Calculated properties

LAK on r2SCAN geometries run on amorphous indium-zinc oxide (2:1 In:Zn), Zn atom (neighbours O at 1.90, 1.94, 1.95 and 2.07 Å; nearest metal In at 2.97 Å; 4.34 Å from the defect) at interstitial H (charge 0; as H on metal; nearest metals Zn at 1.7 Å, In at 2.1 Å, Zn at 3.0 Å, Zn at 3.3 Å and In at 3.4 Å) (remark: a learned potential made the glass; the structure isn't a minimum in HSE06; this form is never the stable one in HSE06) finished: net s spin on the atom (in its PAW sphere) = 0.000 electrons, net p spin on the atom (in its PAW sphere) = 0.008 electrons, net d spin on the atom (in its PAW sphere) = 0.017 electrons
r²SCAN run on an O vacancy with added H near the interface of amorphous Al2O3 on amorphous InGaZnO4, 0.2 Å into the amorphous InGaZnO4 from interface 1 (remark: one site in one model; one charge is only metastable; the passivant doesn't stay bonded at the defect; its depth differs with its charge; the same calculation in HSE06 missed its lab check) finished: transition level above valence band of amorphous InGaZnO4 (+3/+2) = 2.91 eV